AlAs2Ga (P-4m2, #115) (+5.4% [100]/[001] shear strain) was studied in AM05, where its directionally averaged hole effective mass (harmonic mean) equals 0.156 m0, its energy relative to the unstrained structure equals 11.06 meV/atom and its shearing stress (τ) equals 2.864 GPa.

Within HSE06, Mn2Co3NiAu2N (Fmm2) (-2.25% biaxial strain in the (001) plane, other dimensions held) is found to have a magnetic moment per atom of 1.57 μ_B/atom.